Calculated properties

According to derived from HSE06, and from the study of doping limits (r²SCAN, against HSE06's band edges), chalcopyrite silver aluminum telluride has a Fermi energy range ΔEF between the two doping limits of 1.39 eV.
At the derived from HSE06, and from the study of doping limits (r²SCAN+rVV10, against HSE06's band edges) level, TbSbTe3 (R3m, no. 160) shows a Fermi energy range ΔEF between the two doping limits of 0.70 eV.